Crystal, Functional, Remark, Thermochemical threshold energy at 0 K [eV]
the gas-phase dissociative electron attachment e⁻ + InH(NEtMe) → InH⁻ + NEtMe, r2SCAN-D4//ωB97X-D3(BJ), not checked against measurements, 0.65
gas-phase dissociative ionization e⁻ + AlMe3(NHMe2) → AlMe2(NHMe2)⁺ + CH3 + 2 e⁻, ωB97M-V//ωB97X-D3(BJ), not checked against measurements, 8.37